AgPb2BS4 (Amm2) was studied in r²SCAN+rVV10, where its net magnetic moment equals 0.0 μB per atom.